Simulation summary

When GaTaHf in #46 is calculated with r2SCAN, the a is 5.161 Å, the unit-cell parameter b is 6.470 Å, the unit-cell edge length c is 6.463 Å, the ρ is 13.21 g/cc, the average nearest-neighbor distance ⟨dNN⟩ is 2.694 Å and the avg. distance from Ga to its 10 NNs is 2.729 Å.

We ran r2SCAN on CuIr₄La₂As₃ in #115 and found that its a is 4.228 Å and its unit-cell edge length c is 10.22 Å.

When Sc2FeZnC in C2/m is calculated with r2SCAN, the a is 6.445 Å, the unit-cell parameter b is 6.444 Å, the unit-cell edge length c is 3.603 Å, the ρ is 4.952 g/cc, the average nearest-neighbor distance ⟨dNN⟩ is 2.213 Å and the avg. distance from C to its 2 NNs is 1.802 Å.

When HfSc₃N₄ in #65 is calculated with r2SCAN, the a is 6.376 Å, the unit-cell parameter b is 9.005 Å, the unit-cell edge length c is 3.187 Å, the ρ is 6.704 g/cc, the average nearest-neighbor distance ⟨dNN⟩ is 2.238 Å and the avg. distance from Sc to its 6 NNs is 2.262 Å.

We ran PBEsol on Fe at the Mn position (FeMn) in Al₂Ni₂PtCoMn₂ in #115 (1 of 8 replaced) and found that its a is 3.845 Å, its unit-cell edge length c is 6.589 Å, its average of the 12 shortest interatomic distances from the doping site is 2.583 Å and its relative change in mean atomic volume is -0.297 %.

We ran r2SCAN on Pt at the Ag position (PtAg) (6-fold site) in Ag₅Y in #216 (1 of 20 replaced) and found that its a is 7.740 Å, its average of the 6 shortest interatomic distances from the doping site is 2.751 Å and its relative change in mean atomic volume is -0.579 %.

We ran r2SCAN on Li substituting for Pd in Pd2Cu3 in C2/m (1 in 12) and found that its a is 8.234 Å, its unit-cell parameter b is 3.734 Å, its unit-cell edge length c is 5.829 Å, its average of the 12 shortest interatomic distances from the doping site is 2.615 Å and its relative change in mean atomic volume is -0.785 %.

When In4SSeTe4 in Cm is calculated with r2SCAN+D3(BJ), the a is 19.78 Å, the unit-cell parameter b is 4.094 Å, the unit-cell edge length c is 7.278 Å, the ρ is 6.126 g/cc, the average nearest-neighbor distance ⟨dNN⟩ is 2.748 Å and the conventional unit-cell parameter β is 96.10 deg.

We ran r2SCAN on Sn₅C₃Ge₂ in #156 and found that its a is 3.837 Å and its unit-cell edge length c is 16.23 Å.

When ZrPtSe2Te2 in Cm is calculated with r2SCAN+D3(BJ), the a is 14.04 Å, the unit-cell parameter b is 3.845 Å, the unit-cell edge length c is 6.457 Å, the ρ is 7.452 g/cc, the average nearest-neighbor distance ⟨dNN⟩ is 2.617 Å and the conventional unit-cell parameter β is 116.6 deg.

We ran PBEsol on S substituting for O (5-fold site) in LaFeO3 in Pnma (1 in 24) and found that its a is 5.428 Å, its unit-cell parameter b is 7.802 Å, its unit-cell edge length c is 5.462 Å, its average of the 2 shortest interatomic distances from the doping site is 2.160 Å and its relative change in mean atomic volume is 4.008 %.

We ran r2SCAN on Co3Sn2 in R-3m and found that its a is 5.298 Å and its unit-cell edge length c is 19.44 Å.